Calculated properties

- AlCoHfRh (F$\bar{4}$3m): r2SCAN DOS at E$_F$ 0.28 per eV per atom
- CrS$_3$Sm (Pnma): r2SCAN average net Bader charge per Sm atom 1.95 e, average net Bader charge per Cr atom 1.39 e, average net Bader charge per S atom -1.12 e
- Br$_6$MgRb$_2$Sr (P2$_1$/c): r²SCAN+rVV10 DOS effective mass m$_d$* of the conduction band 0.33 mₑ, CB effective density of states at 300 K 4.8e+18 cm^-3, splitting between the lowest and second-lowest conduction bands 0.63 eV, effective mass (holes) 6.4 mₑ, valence-band density-of-states effective mass 10 mₑ, N$_V$ (300 K) 8e+20 cm^-3
- double perovskite DyO$_6$SbSr$_2$: r2SCAN (remark: 4f levels left out) pressure derivative of the band gap 66.2 meV/GPa, computed ∂E$_g$/∂(ln V) -9.77 eV, computed change in the smallest direct energy gap per unit volumetric strain -10.0 eV, bulk modulus 148 GPa